First-principles data

Compound & Space group & System & Method & Remark & Result & experimental value \\
\hline
Sc3LuC2F4 & Cm, monoclinic & - & rVV10 & doubtful & hole effective mass (harmonic mean over directions) 1.000 mₑ & - \\
WY2N4 & Fddd, orthorhombic & - & PBEsol & doubtful & direction-averaged optical dielectric constant 7.027; mean long-wavelength refractive index 2.651 & - \\
CdSnGeZnO4 & Pm, monoclinic & [010]–[001] shear strain: +1.5% & MS-PBEl & - & calculated energy gap 0.9 eV & - \\
LiBSe2 & I-42d, tetragonal & P = 3 GPa & r²SCAN & without LO-TO splitting & highest optical phonon frequency at Γ 630 cm⁻¹ & - \\
GaInCu2S4 & I-4, tetragonal & - & PBEsol & - & frequency of the lowest Γ-point optical mode (negative values denote imaginary frequencies) 75.96 cm⁻¹ & - \\
BaLi4P2 & R-3m, rhombohedral & - & PET-OMAD-S (machine-learned potential) & - & average volume per atom 19 Å³ per atom & - \\
MoWSe3Te & P3m1, trigonal & - & rVV10 & - & E_form -0.4 eV/atom & - \\
InAlN2 & Pmn2_1, orthorhombic & - & PET-OMAD-S (machine-learned potential) & - & VRH shear modulus G 82.71 GPa; E_VRH 211.8 GPa; ν_VRH 0.280; HV (empirical estimate) 12.49 GPa; vL (polycrystal) 6.997 km s⁻¹; transverse sound velocity vt of the polycrystalline aggregate 3.868 km s⁻¹ & - \\
Bi2SmO4Br & P4/mmm, tetragonal & - & MACE-MPA-0 (machine-learned potential) & - & E_form -2.1 eV/atom & - \\
tungsten thiotetrachloride (WSCl4) & P-1, triclinic & - & r²SCAN+D3(BJ) & - & E_form -1.0 eV/atom & - \\
NiCdC2O6 & R-3, rhombohedral & -1% (0001) biaxial strain & r²SCAN & - & highest spin magnetic moment among all atomic sites 1.710 Bohr magnetons; E_strained − E_unstrained 1.551 meV/atom; mean biaxial stress (tension positive) -2.458 GPa & - \\
AlB2-type manganese diboride & - & - & LDA & - & E_form -0.3 eV/atom & formation enthalpy -94.14 kJ/mol (298 K) \\